## Cr₃CaNa₄O₁₂ (I4̄2d)
DFT (r2SCAN) results
ΔH_f: -2.1 eV/atom

## CuCaI (P3̄m1)
DFT (r2SCAN) results
ΔH_f: -0.9 eV/atom

## Pt₄Br₇F₉ (P2)
rev-vdW-DF2 results
ΔH_f: -0.9 eV/atom

## Ti₆N₅ (P6₃/mcm)
DFT (r2SCAN) results
ΔH_f: -1.7 eV/atom